Calculations on Co on In's site in ZnInGaO4 [R3m] (ordered model, charge +1, 1 unpaired electron) with DFT-HSE06 (remark: its small supercell probably lowers the symmetry) yield a distance from Co to O (the 4 nearest O) of 1.95 Å, a stretching force constant between Co and O (the 4 nearest O) of 3.8 eV/Å², a distance from Co to O (the 5th to 6th nearest O) of 1.96 Å and a stretching force constant between Co and O (the 5th to 6th nearest O) of 3.2 eV/Å².
Calculations on a Co_Zn center in B4 ZnO (net charge: +1, number of unpaired electrons: 4) with DFT-HSE06 yield a distance from Co to O (the 3 nearest O) of 1.88 Å, a stretching force constant between Co and O (the 3 nearest O) of 8.5 eV/Å², a distance from Co to O (the 4th nearest O) of 1.89 Å and a stretching force constant between Co and O (the 4th nearest O) of 8.2 eV/Å².